Calculated properties

Q: What does rVV10 give for C$_{3}$H$_{12}$AlN (R3m, no. 160) (on the lattice of C3H12GaN) (remark: doubtful)?
A: The m$_{e}$* is 1.71 m_0.

Q: What does PBEsol give for Zr$_{4}$Mo$_{7}$Ge$_{6}$ (Im$\bar{3}$m, no. 229)?
A: The density is 8.543 g cm⁻³, the average nearest-neighbour interatomic distance is 2.664 Å, the length of lattice vector a is 8.303 Å and the average distance from the Mo site to its first coordination shell is 2.610 Å.